Calculated properties

Task: estimate the DFT-r2SCAN result for BaCs<sub>2</sub>O<sub>12</sub>P<sub>4</sub> (I-4, #82).
Answer: density of states effective mass for electrons 0.53 mₑ, effective density of states in the conduction band at 300 K 9.7e+18 cm^-3, energy distance from the lowest conduction band to the next 1.06 eV, effective mass of holes 41 mₑ, m*<sub>DOS</sub>,h 35 mₑ and effective density of states at the valence band edge at 300 K 5.1e+21 cm^-3

Q: What does r²SCAN+rVV10 give for C<sub>10</sub>H<sub>10</sub>Cl<sub>10</sub>Cu<sub>3</sub>N<sub>2</sub> (P-1, #2)?
A: The density of states effective mass for electrons is 14 mₑ, the effective density of states in the conduction band at 300 K is 1.4e+21 cm^-3, the energy separation to the next conduction band of the same spin is 0.22 eV, the absolute energy difference between the majority- and minority-spin conduction band edges is 0.21 eV, the m*<sub>DOS</sub>,h is 11 mₑ and the effective density of states at the valence band edge at 300 K is 8.8e+20 cm^-3.

Task: estimate the r²SCAN+rVV10 result for Br<sub>2</sub>Cl<sub>4</sub>K<sub>2</sub>Ru (Fmmm, #69).
Answer: density of states effective mass for electrons 7.2 mₑ, effective density of states in the conduction band at 300 K 4.9e+20 cm^-3, energy separation to the next conduction band of the same spin 0.00 eV, effective mass of holes 2.4 mₑ, m*<sub>DOS</sub>,h 3.7 mₑ and effective density of states at the valence band edge at 300 K 1.8e+20 cm^-3

Q: What does r²SCAN+rVV10 give for Al<sub>2</sub>As<sub>4</sub>Ba<sub>2</sub>Mg (C2/m, #12)?
A: The density of states effective mass for electrons is 0.54 mₑ, the effective density of states in the conduction band at 300 K is 9.9e+18 cm^-3, the energy distance from the lowest conduction band to the next is 0.83 eV, the effective mass of holes is 0.61 mₑ, the m*<sub>DOS</sub>,h is 2.8 mₑ and the effective density of states at the valence band edge at 300 K is 1.2e+20 cm^-3.

Q: What does DFT-r2SCAN give for BaC<sub>2</sub> (C2/c, #15)?
A: The density of states effective mass for electrons is 0.64 mₑ, the effective density of states in the conduction band at 300 K is 1.3e+19 cm^-3, the energy distance from the lowest conduction band to the next is 2.81 eV, the effective mass of holes is 3.5 mₑ, the m*<sub>DOS</sub>,h is 7.4 mₑ and the effective density of states at the valence band edge at 300 K is 5.1e+20 cm^-3.

Q: What does DFT-r2SCAN give for O<sub>4</sub>TiZr (I4<sub>1</sub>/a, #88)?
A: The density of states effective mass for electrons is 8.4 mₑ, the effective density of states in the conduction band at 300 K is 6.1e+20 cm^-3, the energy distance from the lowest conduction band to the next is 0.00 eV, the effective mass of holes is 2.3 mₑ, the m*<sub>DOS</sub>,h is 3.5 mₑ and the effective density of states at the valence band edge at 300 K is 1.6e+20 cm^-3.

Task: estimate the DFT-r2SCAN result for BiKLi<sub>6</sub>O<sub>6</sub> (R-3m, #166).
Answer: density of states effective mass for electrons 0.55 mₑ, effective density of states in the conduction band at 300 K 1e+19 cm^-3, energy distance from the lowest conduction band to the next 4.39 eV, effective mass of holes 1.7 mₑ, m*<sub>DOS</sub>,h 5.1 mₑ and effective density of states at the valence band edge at 300 K 2.9e+20 cm^-3

Task: estimate the DFT-r2SCAN result for AsHfNaO<sub>5</sub> (C2/c, #15).
Answer: density of states effective mass for electrons 0.51 mₑ, effective density of states in the conduction band at 300 K 9e+18 cm^-3, energy distance from the lowest conduction band to the next 1.41 eV, effective mass of holes 0.90 mₑ, m*<sub>DOS</sub>,h 8.5 mₑ and effective density of states at the valence band edge at 300 K 6.2e+20 cm^-3

Task: estimate the r²SCAN+U result for Li<sub>4</sub>MoO<sub>6</sub>Ti (C2, #5).
Answer: density of states effective mass for electrons 2.6 mₑ, effective density of states in the conduction band at 300 K 1.1e+20 cm^-3, energy separation to the next conduction band of the same spin 0.67 eV, effective mass of holes 9.8 mₑ, m*<sub>DOS</sub>,h 12 mₑ and effective density of states at the valence band edge at 300 K 1e+21 cm^-3

Q: What does DFT-r2SCAN give for BiPdO3 (P21/m)?
A: The density of states effective mass for electrons is 6.0 mₑ, the effective density of states in the conduction band at 300 K is 3.7e+20 cm^-3, the energy distance from the lowest conduction band to the next is 0.35 eV, the effective mass of holes is 1.7 mₑ, the m*<sub>DOS</sub>,h is 2.7 mₑ and the effective density of states at the valence band edge at 300 K is 1.1e+20 cm^-3.

Q: What does DFT-r2SCAN give for F<sub>10</sub>FrLa<sub>3</sub> (Fm-3m, #225)?
A: The density of states effective mass for electrons is 3.8 mₑ, the effective density of states in the conduction band at 300 K is 1.9e+20 cm^-3, the energy distance from the lowest conduction band to the next is 0.18 eV, the effective mass of holes is 14 mₑ, the m*<sub>DOS</sub>,h is 17 mₑ and the effective density of states at the valence band edge at 300 K is 1.8e+21 cm^-3.

Q: What does DFT-r2SCAN give for orthorhombic Mo<sub>3</sub>O<sub>12</sub>Sc<sub>2</sub>?
A: The density of states effective mass for electrons is 3.0 mₑ, the effective density of states in the conduction band at 300 K is 1.3e+20 cm^-3, the energy distance from the lowest conduction band to the next is 0.00 eV, the effective mass of holes is 7.2 mₑ, the m*<sub>DOS</sub>,h is 6.6 mₑ and the effective density of states at the valence band edge at 300 K is 4.3e+20 cm^-3.

Task: estimate the r²SCAN+U result for Al<sub>2</sub>La<sub>3</sub>O<sub>9</sub>V (C2/m, #12).
Answer: density of states effective mass for electrons 3.9 mₑ, effective density of states in the conduction band at 300 K 1.9e+20 cm^-3, energy separation to the next conduction band of the same spin 0.51 eV, effective mass of holes 14 mₑ, m*<sub>DOS</sub>,h 12 mₑ and effective density of states at the valence band edge at 300 K 9.9e+20 cm^-3

Q: What does r²SCAN+U give for Tb5V2O12 (P-1)?
A: The density of states effective mass for electrons is 24 mₑ, the effective density of states in the conduction band at 300 K is 3e+21 cm^-3, the energy separation to the next conduction band of the same spin is 0.31 eV, the effective mass of holes is 9.7 mₑ, the m*<sub>DOS</sub>,h is 11 mₑ and the effective density of states at the valence band edge at 300 K is 9.8e+20 cm^-3.

Q: What does DFT-r2SCAN give for Zn2MnPN4 (I-42m)?
A: The density of states effective mass for electrons is 0.84 mₑ, the effective density of states in the conduction band at 300 K is 1.9e+19 cm^-3, the energy separation to the next conduction band of the same spin is 1.83 eV, the effective mass of holes is 0.60 mₑ, the m*<sub>DOS</sub>,h is 0.86 mₑ and the effective density of states at the valence band edge at 300 K is 2e+19 cm^-3.

Q: What does DFT-r2SCAN give for H<sub>5</sub>NdSr (I4<sub>1</sub>md, #109)?
A: The density of states effective mass for electrons is 0.78 mₑ, the effective density of states in the conduction band at 300 K is 1.7e+19 cm^-3, the energy distance from the lowest conduction band to the next is 2.12 eV, the effective mass of holes is 0.31 mₑ, the m*<sub>DOS</sub>,h is 0.30 mₑ and the effective density of states at the valence band edge at 300 K is 4.1e+18 cm^-3.